Computed values

Calculations on Sr3CdPtO6 in R-3c (at 600 K) with r²SCAN yield a 50% quantile of the κ_L-weighted phonon frequency distribution for a 100 nm grain size of 70 cm⁻¹ and a 90% quantile of the κ_L-weighted phonon frequency distribution for a 100 nm grain size of 202 cm⁻¹.
With r²SCAN, we obtain for monoclinic CaH6N3Rb in C2/c, No. 15 a ΔE_f of -0.59 eV atom⁻¹.